Calculated properties

| crystal | space group | system | method | remark | result |
|---|---|---|---|---|---|
| YTe3 | Cmcm | - | vdW-DF3-opt2 | - | net magnetic moment μ 0.00 μB per atom |
| Nb2Se3 | P21/m | - | r²SCAN | - | average surface energy γ_avg of the Wulff particle 0.30 J/m²; Wulff area fraction of the main facet family 66 %; flatness of the crystal's equilibrium form 3.83; degree of elongation of the equilibrium particle shape 1.02; ECS sphericity 0.65; E_f of a 5 nm nanoparticle -0.929 eV/atom |
| calcite-type FeBO3 | - | - | r2SCAN+U+rVV10 | - | net magnetic moment μ 0.00 μB per atom |
| BaZn12(1 0 1) slab | I4/mmm | - | r²SCAN | on the first side of (101), next to Ba and Zn | r2SCAN energy of H2O fragments coadsorbed on neighboring sites -0.56 eV |
| SmHf2N3 | P-3m1 | - | r²SCAN | - | average volume per atom 12.8 Å³/atom |
| Ta2NbRu3 | Pmma | (100) surface | r²SCAN | - | γ_surf 2.24 J/m² |
| ordered Sr0.25Ca0.75O | R-3m | - | r2SCAN+U ΔSCF, scaled to measurement | - | estimated lowest 4f→5d absorption energy of Ce³⁺ 2.45 eV |
| La3Cu4Si4 | Immm | - | r²SCAN | - | DFT-r2SCAN adsorption energy of atomic hydrogen -0.90 eV; ΔE_ads(CH3) at the r²SCAN level -0.07 eV; atomic hydrogen adsorption energy minus CH3 adsorption energy from the r²SCAN meta-GGA -0.84 eV |
| SiSeS | P21/c | - | QSGW with the vertex | - | Eg (QSGW with vertex corrections) 4.61 eV; vertex-corrected QSGW direct band gap 4.66 eV |
| BaThV2O8 | I-4m2 | - | HSE06 | - | calculated minimum vertical gap between the valence and conduction bands 4.52 eV; calculated E_gap with SO coupling 4.45 eV |
| Y2Hf2N3 | C2/m | - | r²SCAN | - | degree of elongation of the equilibrium particle shape 1.21; flatness of the crystal's equilibrium form 1.01; Wulff area fraction of the main facet family 68 %; average surface energy γ_avg of the Wulff particle 1.447 J/m²; E_f of a 5 nm nanoparticle -1.472 eV/atom; ECS sphericity 0.83 |
| Ag2MgSnTe4 | I-42m | - | r2SCAN+rVV10 | - | crystal density 5.46 g/cm³; E_compound − E_competing phases 42 meV atom⁻¹; atomization energy per atom 3.04 eV/atom |